{"formula": "orthorhombic TiGeSi", "sg": "Fdd2", "case": "under an applied pressure of 3 GPa", "xc": "GGA-PBE", "longest Ti bond length in the first coordination shell [angstrom]": 2.825, "volume change [%]": -2.269}
{"formula": "GeSi2", "sg": "I-4m2", "case": "-1% uniaxial strain along [001]", "xc": "GGA-PBE", "lowest zone-center optical phonon frequency (negative if imaginary) [1/cm]": 98.53}
{"formula": "InGa2Al3As6", "sg": "Pm", "xc": "GGA-PBEsol", "E_f [eV atom⁻¹]": -0.3}
{"formula": "hexagonal mercury telluride", "sg": "P6_3/mmc", "xc": "GGA-PBE", "remark": "doubtful", "N(E) within ~0.2 eV of E_F [states/eV per atom]": 0.242}
{"formula": "tetragonal PbClBr", "sg": "P4/nmm", "xc": "HSE06@PBE", "calculated minimum direct energy gap [eV]": 3.852}
{"formula": "rhombohedral Co3NiSi4", "sg": "R3", "xc": "GGA-PBE", "average volume per atom [Å3/atom]": 11}
{"formula": "CdTiBi2", "sg": "R3m", "xc": "PET-OMAD-S (machine-learned potential)", "average volume per atom [Å3/atom]": 28}
{"formula": "trigonal B6PSb5", "sg": "P3m1", "xc": "PET-OMat-S (machine-learned potential)", "average volume per atom [Å3/atom]": 17}